- wurtzite aluminium nitride (P6₃mc), Li–Ti defect pair (Li_Al–Ti_Al), lowest-energy configuration for each charge state: DFT-r2SCAN (remark: not checked against measurements) lowest principal value of the elastic dipole tensor for q = -1, E_F = E_VBM (positive = expansive) -3.6 eV, median eigenvalue of P_ij for q = -1 and E_F = E_v (positive = lattice expansion) 12.1 eV, largest principal value of the elastic dipole tensor in charge state -1 with the Fermi level at the VBM (positive for lattice expansion) 13.9 eV
- an α-In2Se3-type monolayer of In2S3, at +1% biaxial strain, in a form with sixfold metals and the middle anion centred (AbCaB), on the polar form's lattice: DFT (LDA) (remark: not checked against measurements) energy relative to the polar phase 26.96 meV per 5-atom cell
- Sr₃Ti₂O₇ member of the Ruddlesden-Popper homologous series, (001) film clamped to the lattice of SrMoO3, space group Fmm2: r2SCAN+rVV10 (remark: not checked against measurements; functionals give different space groups) average Sr bond length 2.700 Å, minimum bond length around Sr 2.458 Å, effective coordination number of Sr 9.6, maximum displacement d_max of Sr from its ideal site 0.08 Å, average Ti bond length 1.960 Å, minimum bond length around Ti 1.917 Å
- cubic boron monoarsenide (F4̄3m), substitutional Co impurity at the B site (Co_B), μ_tot(q = 0) = 2 μB, μ_tot(q = -1) = 3 μB: DFT-HSE06 ΔQ in the one-dimensional configuration coordinate diagram (0/-1) 1.16 amu^½ Å, maximum displacement of any atom between the q = 0 and q = -1 geometries 0.05 Å
- Pt in place of one Al atom in the top plane of the Al/Ni-terminated NiAl(110) surface: RPBE on rescaled rev-vdW-DF2 geometries (remark: the same calculation in rev-vdW-DF2 missed its lab check on pure metals) substitutional energy of Pt at the Al site (μ_Pt and μ_Al from the pure solids) 0.58 eV, segregation energy relative to the equivalent site 4.2 Å below the surface (negative if this site is favored) 0.01 eV
- a Ga dangling bond (backed by three N) near the interface of SiO2 on GaN(1-100), 0.6 Å into the GaN from interface 1: DFT-HSE06 (remark: one site in one model; this method failed its lab check on Si and SiC) trap energy E_T − E_V for the +1/0 transition, with respect to the GaN valence band 2.85 eV, thermodynamic transition level (+1/0), energy below the conduction band edge of GaN 0.36 eV, +1/0 CTL referenced to the VBM of amorphous SiO₂ 3.74 eV, E_CBM(a-SiO₂) − ε(+1/0) 3.73 eV
- one Y atom on free-standing monolayer h-BN with a four-atom hole (one B and its three neighbours): HSE06+rVV10 on r2SCAN+rVV10 geometries (remark: the same calculation in r2SCAN+rVV10 missed its lab check) binding strength at the deepest site, measured from the isolated atom (positive if bound) 2.68 eV, energy at the top of the pass-through barrier, relative to the atom far from the sheet -2.65 eV, most favorable site energy, adatom on the perfect sheet as reference -2.16 eV, energy relative to an adatom on the pristine sheet at the transition state for passing through -2.13 eV
- solid W(iPr-guan)(C3H7N)Cl3 (C3H7N has SMILES CC(C)[N-2]), molecular crystal, space group P-1, 2 formula units per primitive cell, an ordered model of a disordered crystal: rev-vdW-DF2 average length of the W–Cl bonds 2.386 Å, average length of the W–N bonds 2.004 Å, minimum intermolecular Cl–H distance 2.68 Å, minimum intermolecular C–H distance 2.76 Å, nearest H–H distance between neighbouring molecules 2.24 Å
- a-InGaZnO₄, O atom (neighbours Ga at 1.90 Å (which has 4 O), In at 2.13 Å (5 O), In at 2.14 Å (5 O); 2.67 Å from the defect) at an O vacancy (charge 0; the missing O was bonded to 1 In, 1 Ga and 1 Zn; nearest metals In at 1.8 Å, Zn at 1.9 Å, Ga at 2.3 Å, In at 2.9 Å and In at 3.5 Å): r2SCAN with a full core hole (remark: such values missed their lab check; a learned potential made the glass) defect-induced shift of the same atom's O K-edge onset 0.16 eV, O K-edge absorption centroid shift relative to the same atom without the defect -0.07 eV
- HF-induced Si–Si bond scission in the silicon model cluster Si(SiH₃)(OH)₂–SiH₃ in the aqueous phase, microsolvated by 3 extra waters, 1 mol/L etchant, associative route: PBE0-D3(BJ)/SMD//B3LYP-D4 (remark: this method missed its lab check) ΔG of the reactant complex vs. separated reactants (25 °C) 15.3 kJ/mol, Gibbs free energy of the first transition state (Si-F bond formation and 2 H transfers) relative to the separated reactants at 25 °C 56.4 kJ/mol, relative Gibbs energy of the intermediate adduct (25 °C, separated reactants taken as zero) 38.6 kJ/mol, G(TS2) − G(separated reactants) for Si–Si breaking with 2 H transfers at 25 °C 73.2 kJ/mol, product-complex free energy at 25 °C, referenced to the free reactants -93.4 kJ/mol
- AlN (wurtzite), Sc content 41.7% of cation sites, (0001) film, in-plane biaxial strain +2%, a single quasi-random Al₂₈Sc₂₀N₄₈ configuration: r2SCAN+rVV10 average Born effective charge of Al perpendicular to the c axis 2.67 e, mean Z*_∥(Al), parallel to c 2.89 e, average Born effective charge of Sc perpendicular to the c axis 3.01 e, mean Z*_∥(Sc), parallel to c 3.33 e, average Born effective charge of N perpendicular to the c axis -2.81 e, mean Z*_∥(N), parallel to c -3.07 e
- amorphous Ga2O3, reaction Ga-O + H2O → Ga-OH + H-O of one molecule with one Ga-O bond, at one 1.82 Å bond picked as typical, with the attacked Ga bonded to 4 O, and the leaving O to 3 Ga at angles of 119° and 133° to the bond: r2SCAN on r2SCAN+rVV10 geometries (remark: barely checked against measurements; a learned potential made the glass; other bonds change too; probably about 0.2 eV too low, to judge by coupled cluster on molecules; the search is unsure in glasses with a metal; the attacked bond doesn't fully break) transition-state energy relative to the gas-phase molecule and pristine glass 1.36 eV, activation energy relative to the molecule's lowest-energy state next to the bond 1.94 eV
- Mo(110) bearing 3.6 terrace F per nm², etch step *MoOF + *F → MoOF2(g) (the Mo is an adatom, and takes F from the terrace), 1.12 nm^2 surface supercell: r2SCAN+rVV10 r(Mo-F) at the TS, bond formed 2.63 Å, Mo–F separation at the saddle point (shortest of 3 bonds broken in the reaction) 1.99 Å, length of the longest of 3 scissile Mo-F bonds in the transition-state geometry 3.54 Å, ν_imag of the transition state (lower bound) 102 1/cm
- V_O + H near the interface of a-Al₂O₃ on a-In₃GaZn₂O₈, 0.6 Å from interface 2 on the amorphous In₃GaZn₂O₈ side: DFT-r2SCAN (remark: one site in one model; a lower structure may be missing; not checked against measurements) binding energy of H relative to interstitial H at 5.3 Å into the amorphous In₃GaZn₂O₈, positive for bound, E_F at the a-In₃GaZn₂O₈ CBM -0.84 eV
- an interstitial N2 molecule in amorphous In-Ga-Zn oxide (In:Ga:Zn = 1:1:2), charge 0, as an N2 molecule, with N bonded to no metal, and N bonded to no metal: DFT-r2SCAN (remark: a learned potential made the glass) bond length d(N-N) 1.094 Å, highest harmonic wavenumber of the defect with the host atoms frozen 2392 1/cm, mean QTAIM charge of those N atoms -0.04 e
- gas-phase reaction Sr(guan)2 → Sr(guan) + guan, guan: N,N'-diisopropyl-2-dimethylamidoguanidinato: a collision-limit estimate on PBE0-D3(BJ) (remark: not checked against measurements) log₁₀ of the upper-bound high-pressure-limit rate coefficient in s⁻¹ at 200 °C -20.5, log₁₀ of the upper-bound high-pressure-limit rate coefficient in s⁻¹ at 300 °C -13.1, log₁₀ of the upper-bound high-pressure-limit rate coefficient in s⁻¹ at 400 °C -8.0
- bare W(110), reaction Ta(NMe2)5 → Ta(NMe2)4* + NMe2* (Ta(NMe2)5 = pentakis(dimethylamido)tantalum), 1.13 nm² cell: r2SCAN+rVV10 atoms-in-molecules (AIM) charge of the reacting W atom at the transition state 0.34 e, atoms-in-molecules (AIM) charge of the reacting Ta atom at the transition state 2.11 e, atoms-in-molecules (AIM) charge of the reacting N atom at the transition state -1.18 e
- e + MoCl₅ → Cl + MoCl₄+ + 2e (dissociative ionization, gas phase): ωB97M-V//ωB97X-D3(BJ) (remark: not checked against measurements) thermodynamic threshold energy at 0 K 10.65 eV
- KAu₃Sn₃ (Pmmn), relaxed using the r2SCAN functional, a the shortest axis and c the longest: PBEsol + Boltzmann transport with a constant mean free path (remark: the same calculation in r2SCAN missed its lab check) apparent carrier density 1/(e·abs(⟨R_H⟩)) at 295 K 8.43 ×10²² cm⁻³, μ_H(295 K) per nm of mean free path 0.359 cm²/Vs
- amorphous In-Ga-Zn oxide (In:Ga:Zn = 1:2:1), O atom (bonded to 2 Ga and 1 Zn at 1.82 to 2.05 Å), defect-free, quenched sample 3: HSE06 on r2SCAN geometries (remark: such values missed their lab check; a learned potential made the glass) C_Q(¹⁷O) 5.02 MHz
- CClBrI⁻ + Cl dissociation channel of isolated CCl₂BrI⁻: ωB97M-V//ωB97X-D3(BJ) (remark: not checked against measurements) energy change on dissociation at 0 K 2.43 eV
- Si(001)-(2×1) with H on the surrounding sites and one Sb atom in the nearest non-bonded equivalent top-layer site, reaction SiHCl3(g) → SiHCl2* + Cl* (dissociative adsorption) at the two atoms of one dimer (bare Si and bare Si), Sb site unoccupied by H, 2.36 nm² periodic cell: transition-state theory on rev-vdW-DF2//r2SCAN+rVV10 (remark: r2SCAN+rVV10 missed its lab check on barriers) log10(k/s⁻¹) from the adsorbed state at 800 °C 10.9, log10(k/s⁻¹) from the adsorbed state at 1000 °C 11.0
- dehydrated a-SiO₂ surface carrying free OH groups (1.4 per nm²) alongside strained, exposed Si atoms, O atom (in C5H9O2; bonded to C, and to Si of the surface) of reacted tBuCOOH (split into C5H9O2 (on Si) and H (on O)), surface coverage 0.69 nm⁻²: PBEsol ΔSCF on r2SCAN+rVV10 geometries (remark: not checked against measurements; one small patch, and a learned potential made the glass; the surface is metastable, as it has a lower form; other products may be lower) core-level O 1s binding-energy shift (relative to O bonded to C in gaseous tBuCOOH) 1.12 eV
- single Al adatom on the Al-terminated (101) surface of D0_22-Al₃Nb, ideal bulk truncation, energetically most favorable termination: DFT-PBEsol (remark: the same calculation in r2SCAN missed its lab check on pure metals' adatoms; this ideal face wouldn't be stable in equilibrium) energy barrier to migration parallel to [010] 0.57 eV, E_f + E_m, diffusion ∥ [010], stoichiometric, 300 °C 0.94 eV, energy barrier to migration at right angles to [010] 0.65 eV, E_f + E_m, diffusion ⊥ [010], stoichiometric, 300 °C 1.02 eV